crystal & case & theory & remark & result \\
\hline
gaseous Ta(SH)4 & name: tetrakis(sulfanyl)tantalum & ωB97M-V//ωB97X-D3(BJ) & not checked against measurements & vertical IE 7.42 eV; adiabatic ionisation energy 6.94 eV; vertical electron affinity 1.28 eV \\
gaseous Al(NH2) & name: amidoaluminium & r²SCAN-D4//ωB97X-D3(BJ) & this method's mean absolute error is over its lab check's limit & vertical IE 8.27 eV \\